Crystal  Case  Method  Remark  Electron affinity (EA) from the bulk conduction band minimum, higher-vacuum-level face [eV]  Electron affinity from the bulk CBM at the surface with the lower vacuum level [eV]
nonpolar o-phase (Pbcn) Hf$_{0.5}$Zr$_{0.5}$O$_2$ (011) film with 8 layers of metal ions and vacuum on both sides  Miller indices referred to a 4.9 × 5.7 × 5.2 Å cell, alternating Hf and Zr planes, 3 H$_2$O adsorbed per 38 Å² cell on each surface  one-shot HSE06 on r2SCAN+rVV10 orbitals and geometries  not checked against measurements; sensitive to the arrangement of H; the k-mesh can miss a band edge  1.09  0.84